Calculated properties

## Zr7TiO4 (P3m1)
SevenNet-l3i5 (machine-learned potential) results
remark: doubtful: it relaxed to a cell whose proportions differ from the given one's by over 8%
speed of sound (shear waves, polycrystal): 2.532 km s⁻¹
θD from elastic constants: 342.1 K

## Cu1 La3 (Imm2)
DFT (PBEsol) results
speed of sound (shear waves, polycrystal): 1.504 km s⁻¹
θD from elastic constants: 164.6 K

## Bi2 Cu1 Pd10 Zn1 (I4/mmm)
PET-OMat-S (machine-learned potential) results
speed of sound (shear waves, polycrystal): 1.885 km s⁻¹
θD from elastic constants: 243.6 K

## Ag1 Au1 Ga4 La2 (Amm2)
PET-OMat-S (machine-learned potential) results
speed of sound (shear waves, polycrystal): 2.147 km s⁻¹
θD from elastic constants: 255.3 K

## Ir5 Rh1 Ti2 (I4/mmm)
PET-MAD-S 1.6 (machine-learned potential) results
speed of sound (shear waves, polycrystal): 3.195 km s⁻¹
θD from elastic constants: 434.0 K

## As3 Be2 P1 Si2 (Pm)
DFT (PBEsol) results
speed of sound (shear waves, polycrystal): 3.933 km s⁻¹
θD from elastic constants: 491.2 K

## Ca3 Ge8 Mg1 O20 (Pm)
rigid-ion Morse (force field) results
speed of sound (shear waves, polycrystal): 4.136 km s⁻¹
θD from elastic constants: 619.5 K

## Fe6Pd8CoNi (Cmmm)
SevenNet-l3i5 (machine-learned potential) results
speed of sound (shear waves, polycrystal): 2.576 km s⁻¹
θD from elastic constants: 359.5 K

## As1 S5 Y6 (C2/m)
DFT (PBEsol) results
speed of sound (shear waves, polycrystal): 3.172 km s⁻¹
θD from elastic constants: 381.9 K

## Ca4MgTe4S (Immm)
DFT (PBEsol) results
speed of sound (shear waves, polycrystal): 2.548 km s⁻¹
θD from elastic constants: 275.4 K

## C2 Hf3 P2 Zr3 (Cm)
PET-OMAD-S (machine-learned potential) results
speed of sound (shear waves, polycrystal): 3.310 km s⁻¹
θD from elastic constants: 434.8 K

## Mo5 Nb1 W1 (Pm)
PET-MAD-S 1.6 (machine-learned potential) results
speed of sound (shear waves, polycrystal): 2.811 km s⁻¹
θD from elastic constants: 369.7 K

## Al1 Fe9 Ga2 (P-3m1)
SevenNet-l3i5 (machine-learned potential) results
speed of sound (shear waves, polycrystal): 2.753 km s⁻¹
θD from elastic constants: 401.1 K

## Al5 Fe1 Mn4 (P4/mmm)
DFT (PBEsol) results
speed of sound (shear waves, polycrystal): 3.595 km s⁻¹
θD from elastic constants: 514.9 K

## VSb3Rh12 (Im-3m)
PET-OMAD-S (machine-learned potential) results
speed of sound (shear waves, polycrystal): 2.986 km s⁻¹
θD from elastic constants: 407.0 K

## In1 Mg1 Sc2 (Pmmm)
DFT (PBEsol) results
speed of sound (shear waves, polycrystal): 2.988 km s⁻¹
θD from elastic constants: 352.2 K